monoclinic SrO2 (space group C2/c, #15) ([010]–[001] shear strain: +1.5%) was studied in vdW-DF-cx (remark: doubtful: the differences between the cells may be largely numerical noise or rounding), where its direction-averaged hole mass mh (harmonic mean) equals 1.742 mₑ.
MgTl2HfTe4 (space group P4/nbm) was studied in r2SCAN, where its direction-averaged hole mass mh (harmonic mean) equals 0.707 mₑ and its relative energy vs. I-42m ordering equals 4.166 meV atom⁻¹.
Within revTPSS, NaBa2Sr2B3N6 (space group Fmmm) (on the lattice of NaSr2Pb2B3N6) is found to have a direction-averaged hole mass mh (harmonic mean) of 0.731 mₑ.
rhombohedral GaY2Sc2N5 (space group R-3m, #166) was studied in optB88-vdW, where its direction-averaged hole mass mh (harmonic mean) equals 0.598 mₑ.
Within LDA, delafossite AgInO2 (space group R-3m) (-2% biaxial strain in the (11-20) plane) is found to have a direction-averaged hole mass mh (harmonic mean) of 0.833 mₑ.
hexagonal WMgN2 (space group P6_3/mmc, #194) was studied in LDA, where its direction-averaged hole mass mh (harmonic mean) equals 0.364 mₑ.
Within r2SCAN, monoclinic PdRb2SSe (space group C2/m, #12) (C2/m ordered phase, 50% dissimilar pairs) (remark: doubtful) is found to have a direction-averaged hole mass mh (harmonic mean) of 1.229 mₑ.
Within PBEsol, wurtz-stannite Cu2MgSiS4 (+1.5% biaxial strain parallel to (100)) is found to have a direction-averaged hole mass mh (harmonic mean) of 0.765 mₑ, an elastic strain energy of 3.037 meV atom⁻¹ and a half-trace of the in-plane stress tensor (compression negative) of 1.833 GPa.
Li3VO4 (space group P2/c) (-3% uniaxial strain along [010]) was studied in GLLB-SC, where its direction-averaged hole mass mh (harmonic mean) equals 1.957 mₑ.
monoclinic Pb2Se3 (space group C2/c, #15) (cell parameters taken from Pb2Te3) was studied in PBEsol (remark: doubtful), where its direction-averaged hole mass mh (harmonic mean) equals 0.420 mₑ.
triclinic C11H20N2Se3 (space group P1, #1) was studied in r2SCAN+D3(BJ) (remark: doubtful), where its direction-averaged hole mass mh (harmonic mean) equals 5.455 mₑ.
rhombohedral Hg3CdBe3S7 (space group R3m, #160) (-0.5% strain applied along the [0001] axis) was studied in r2SCAN, where its direction-averaged hole mass mh (harmonic mean) equals 0.380 mₑ, its elastic strain energy equals 0.211 meV atom⁻¹ and its uniaxial stress σ (positive in tension) equals -0.635 GPa.
rhombohedral PbInAlMgO6 (space group R3, #146) was studied in r2SCAN (remark: doubtful), where its direction-averaged hole mass mh (harmonic mean) equals 2.063 mₑ.
Within r2SCAN+D3(BJ), Al2TeS4 (space group C2/m) (+4.5% shear strain between [010] and [100]) is found to have a direction-averaged hole mass mh (harmonic mean) of 0.925 mₑ, an elastic strain energy of 1.008 meV atom⁻¹ and a shear stress σs of 0.309 GPa.
triclinic C8H12P4 (space group P-1, #2) was studied in r2SCAN+D3(BJ) (remark: doubtful), where its direction-averaged hole mass mh (harmonic mean) equals 1.336 mₑ.
tetragonal AlHg2AuS4 (space group I-42m, #121) was studied in r2SCAN (remark: doubtful: the gap is so narrow that the bands may be inverted), where its direction-averaged hole mass mh (harmonic mean) equals 0.981 mₑ.
Within vdW-DF2, rhombohedral GaInZn3Se6 (space group R3, #146) is found to have a direction-averaged hole mass mh (harmonic mean) of 0.315 mₑ.
Within rVV10, monoclinic C2I4O2Pt2 (space group C2/c, #15) (-0.75% biaxial strain parallel to (001)) (remark: doubtful) is found to have a direction-averaged hole mass mh (harmonic mean) of 1.971 mₑ.
orthorhombic InTlF2 (space group Amm2, #38) was studied in optB88-vdW, where its direction-averaged hole mass mh (harmonic mean) equals 0.800 mₑ.
Within PBEsol, LaPO4 (space group I41/a) is found to have a direction-averaged hole mass mh (harmonic mean) of 2.658 mₑ.
hexagonal LaKO2 (space group P6_3/mmc, #194) was studied in PBEsol (remark: doubtful), where its direction-averaged hole mass mh (harmonic mean) equals 1.720 mₑ.
Mg6S5Te (space group R3) was studied in r2SCAN, where its direction-averaged hole mass mh (harmonic mean) equals 0.958 mₑ.
C2H10N2OSe3W (space group P21/c) (on the lattice of C2H10N2OS3W) was studied in OFR2 (remark: doubtful), where its direction-averaged hole mass mh (harmonic mean) equals 2.618 mₑ.
rhombohedral Ca4N2HBr (space group R-3m, #166) was studied in PBEsol (remark: doubtful), where its direction-averaged hole mass mh (harmonic mean) equals 2.640 mₑ.
Hf2FePtSb2 (space group I-42d) (+2.4% biaxial strain in the (001) plane, other dimensions held) was studied in AK13, where its direction-averaged hole mass mh (harmonic mean) equals 0.378 mₑ.
Within rVV10, monoclinic C6H8Cl2N2Pt (space group P2/c, #13) (remark: doubtful) is found to have a direction-averaged hole mass mh (harmonic mean) of 0.681 mₑ.
C8H8N18O8 (space group P-1) (-1% biaxial strain in the (001) plane) was studied in r2SCAN+D3(BJ), where its direction-averaged hole mass mh (harmonic mean) equals 4.997 mₑ, its elastic strain energy equals 0.261 meV atom⁻¹ and its half-trace of the in-plane stress tensor (compression negative) equals -0.382 GPa.
Within r2SCAN+rVV10, SiCl4 (space group I-43m) (at 1.5 GPa) is found to have a direction-averaged hole mass mh (harmonic mean) of 1.525 mₑ and a median of the optical transition energies of 10.75 eV.
tetragonal GeTiO3 (space group P4mm, #99) (external pressure of 4 GPa) was studied in r2SCAN, where its direction-averaged hole mass mh (harmonic mean) equals 0.591 mₑ.
Within r2SCAN+D3(BJ), C4H12F4O2Se2Sn2 (space group P-1) (at 1 GPa) is found to have a direction-averaged hole mass mh (harmonic mean) of 2.042 mₑ.
Pb5CdSeTe5 (space group P3m1) (-1.6% biaxial strain in the (0001) plane) was studied in SCAN+rVV10, where its direction-averaged hole mass mh (harmonic mean) equals 0.174 mₑ.
monoclinic C8H4Cl2N2 (space group C2/c, #15) (external pressure of 2 GPa) was studied in r2SCAN+D3(BJ), where its direction-averaged hole mass mh (harmonic mean) equals 1.490 mₑ.